DFT results

## palmierite-type Sr3V2O8(0001)
r2SCAN results
E_surf: 0.81 J/m2

## CuMg2InS4(102) (I-42m)
r2SCAN results
E_surf: 0.64 J/m2

## GeS2(111) (Fdd2)
r2SCAN results
E_surf: 0.19 J/m2

## VFe3Si2(11-2) (C2/m)
r2SCAN results
E_surf: 2.26 J/m2

## Cu4TiTe4(111) (P-43m)
r²SCAN+rVV10 results
E_surf: 0.53 J/m2

## ordered Sn0.25Ge0.75(210) (P-4m2)
r2SCAN results
E_surf: 0.97 J/m2

## Cd2GeS4(112) (I-4)
r2SCAN results
E_surf: 0.52 J/m2

## Sc3SeS2(10-11) (P63/mmc)
PBEsol results
E_surf: 0.95 J/m2

## In4PbBi3(310) (I4/mcm)
r²SCAN+rVV10 results
E_surf: 0.50 J/m2

## AcSiS3(10-1) (P21/c)
r2SCAN results
E_surf: 0.53 J/m2

## Pb3SiO8(10-10) (P3221)
r2SCAN results
remark: perhaps lowered by a distortion
E_surf: 0.40 J/m2

## Fe6RhSi(102) (P4/mmm)
r2SCAN results
E_surf: 2.36 J/m2

## MnCo2Ga4(111) (P4/mmm)
r2SCAN results
E_surf: 1.50 J/m2

## AgMnInTe3(40-1) (Cm)
r2SCAN results
remark: may be polar
E_surf: 0.37 J/m2

## rhombohedral PbNb2O6(01-11) (R3m)
r2SCAN results
E_surf: 0.84 J/m2

## Ga5As3S3(101) (Cm)
r²SCAN+rVV10 results
E_surf: 0.76 J/m2